DFT results

orthorhombic GeMoO4 (Pmmm, no. 47) by PBEsol (remark: doubtful) => energy relative to the ordered I41md structure -18.56 meV per atom
orthorhombic NOZr4 (Pmmm, no. 47) by LDA (remark: doubtful: it includes the strain energy of another functional's geometry) => energy relative to the ordered I41md structure 2.497 meV per atom